Calculated properties

## CCCC(CF)O* on Al/Cu-terminated θ-CuAl2(101)
optB88-vdW//rev-vdW-DF2 results
remark: the same calculation in rev-vdW-DF2 missed its lab check; the surface itself rearranges
energy of formation from CH4(g), H2O(g), HF(g) and H2(g): 8.93 eV

## W on Hf's site near the interface of amorphous HfO2 on monolayer WSe2, 1.8 Å into the amorphous HfO2 from interface 1, at a site bonded to 5 O, Fermi level at the VBM of monolayer WSe2, against bcc W and hcp Hf
HISS results
remark: one site in one model; includes a wider rearrangement of the stack; a hybrid's energy for a metal is a doubtful reference; not checked against measurements
formation energy of the defect with charge q = +2: 4.14 eV
formation energy of the defect with charge q = +1: 4.41 eV